First-principles data

Calculations on Ba5Sn3 (I4/mcm) (r2SCAN structure) with r2SCAN (remark: its Fermi surface is small, so slight doping could change this greatly) yield a G/A (ballistic) across (001) of 0.0212 ×10¹⁵ S/m², a G/A (ballistic) across (100) of 0.0452 ×10¹⁵ S/m², a G/A (ballistic) across (110) of 0.0468 ×10¹⁵ S/m², a G/A (ballistic) across (101) of 0.0426 ×10¹⁵ S/m² and a G/A (ballistic) across (111) of 0.0450 ×10¹⁵ S/m².
With ωB97X-D3(BJ), we obtain for the transition state of the gas-phase oxidative addition Rh(MeCp) + H2O → RhH(MeCp)(OH) (along the singlet reaction coordinate) a r_O–H (breaking bond) of 1.34 Å, a Mayer bond order of the scissile oxygen–hydrogen bond of 0.38, a forming Rh–O bond length of 2.07 Å, a MBO(Rh···O) for the bond being formed of 0.49, a forming Rh–H bond length of 1.60 Å and a MBO(Rh···H) for the bond being formed of 0.60.
Calculations on the aqueous conversion of [SrCl(OH)(H2O)5] (distorted pentagonal bipyramidal, singlet) to [SrCl(OH)(H2O)3] (trigonal bipyramidal, singlet) (balanced with H2O(l)) with ωB97M-V/SMD//B3LYP-D4 with no outer waters (remark: not checked against measurements) yield a standard free energy change ΔG° at 25 °C of 18.4 kJ/mol.
Calculations on a surface N atom (bonded to 5 Ti, and to Al of the adsorbate; 0.1 Å above the adsorbate-free surface's top heavy atom) beside intact adsorbed AlEt3 on bare TiN(100) (coverage 0.86 per nm²) with PBEsol ΔSCF on r2SCAN+rVV10 geometries (remark: its lab check passed, but had no case like this) yield a N 1s binding energy (referenced to the Fermi level, calibrated to one measured line) of 397.35 eV and a ΔBE(N 1s) vs. the substrate peak of -0.08 eV.